Simulation summary

Task: estimate the PET-MAD-S 1.6 (machine-learned potential) result for BaLaS2Cl (P4/nmm) (remark: without LO-TO splitting).
Answer: highest-frequency Γ mode without LO–TO splitting 361 cm-1

Task: estimate the MACE-MPA-0 (machine-learned potential) result for Co4PdPt (Cm) (remark: without LO-TO splitting).
Answer: highest-frequency Γ mode without LO–TO splitting 238 cm-1

Q: What does DFT (PBEsol) give for Zr2CoNiSb2 (P-4m2) (remark: without LO-TO splitting)?
A: The highest-frequency Γ mode without LO–TO splitting is 233 cm-1.

Q: What does PET-OMat-S (machine-learned potential) give for Fe4Pt3Pd (C2/m) (remark: without LO-TO splitting)?
A: The highest-frequency Γ mode without LO–TO splitting is 267 cm-1.

Q: What does MACE-MPA-0 (machine-learned potential) give for Mn6FeGaN2 (Fm-3m) (remark: without LO-TO splitting)?
A: The highest-frequency Γ mode without LO–TO splitting is 548 cm-1.

Q: What does SevenNet-l3i5 (machine-learned potential) give for Cu2NiAl2B2 (Cmmm) (remark: without LO-TO splitting)?
A: The highest-frequency Γ mode without LO–TO splitting is 943 cm-1.

Task: estimate the PET-MAD-S 1.6 (machine-learned potential) result for Hf5Pt3 (P-4m2) (remark: without LO-TO splitting).
Answer: highest-frequency Γ mode without LO–TO splitting 224 cm-1

Task: estimate the PET-OMat-S (machine-learned potential) result for Pd5Ag2Se (I4mm) (remark: without LO-TO splitting).
Answer: highest-frequency Γ mode without LO–TO splitting 227 cm-1

Q: What does DFT-LDA give for BaIn3 (Pm-3m) (remark: without LO-TO splitting)?
A: The highest-frequency Γ mode without LO–TO splitting is 127 cm-1.

Task: estimate the PET-MAD-S 1.6+D3(BJ) (machine-learned potential) result for AsCl3 (R-3) (remark: without LO-TO splitting).
Answer: highest-frequency Γ mode without LO–TO splitting 392 cm-1

Q: What does PET-OMat-S (machine-learned potential) give for TiPd2CoSi4 (Pm) (remark: without LO-TO splitting)?
A: The highest-frequency Γ mode without LO–TO splitting is 417 cm-1.

Task: estimate the PET-OMat-S (machine-learned potential) result for FeCoNi4 (P21/m) (remark: without LO-TO splitting).
Answer: highest-frequency Γ mode without LO–TO splitting 277 cm-1